HSE03 run on rhombohedral Ge3Si (R-3m) finished: calculated band gap = 0.76 eV